Simulation summary

Calculations on the (C_{B}–O_{N}) defect complex in c-boron nitride (defect charge -1, Cs point symmetry) with HSE06 at r²SCAN's lattice yield an interatomic distance d_C–N from the defect C, averaged over 2 adjacent N atoms of 1.434 Å and an interatomic distance d_O–B from the defect O, averaged over 2 adjacent B atoms of 1.459 Å.

Calculations on an added In atom in a-Ru46W28N26 (initially placed in the largest voids and relaxed, averaged over sites) with DFT-r2SCAN (remark: a learned potential made the glass) yield an In Bader charge in the transition state for the lowest-barrier migration hop of 0.60 e, a Bader volume of In at the saddle point of the lowest-barrier hop of 16.8 Å³, a magnetic moment of In at the saddle point of the lowest-barrier hop of 0 μB and a NN distance of In (saddle point, lowest-barrier hop) of 2.44 Å.